Simulation summary

| crystal | symmetry | theory | E(VB) − E(VB−1) [eV] |
|---|---|---|---|
| PtAgAsS$_2$ | Cmc2$_1$ | r2SCAN meta-GGA | 0.49 |
| In$_6$CdCl$_8$ | R$\bar{3}$ | r²SCAN+rVV10 | 0.00 |
| Nb$_2$NdCs$_3$O$_8$ | P$\bar{3}$m1 | r2SCAN meta-GGA | 0.00 |
| ScK$_3$Cl$_6$ | P2$_1$/c | r²SCAN+rVV10 | 0.00 |
| Ca2Ti6O11N2 | Cm | r2SCAN meta-GGA | 0.14 |
| LuAgP2S6 | P-31c | r²SCAN+rVV10 | 0.00 |
| MgSc2O4 | Fd-3m | r2SCAN meta-GGA | 0.00 |
| Cs$_2$PCl$_7$ | Fm$\bar{3}$m | r²SCAN+rVV10 | 0.00 |
| Pb$_2$TeS | R$\bar{3}$m | r²SCAN+rVV10 | 0.78 |
| TaSr$_2$K$_3$O$_6$ | C2/m | r2SCAN meta-GGA | 0.01 |
| Ba$_2$CO$_3$F$_2$ | Pbcn | r2SCAN meta-GGA | 0.00 |
| ScLiK$_2$P$_2$ | Ibam | r²SCAN+rVV10 | 0.75 |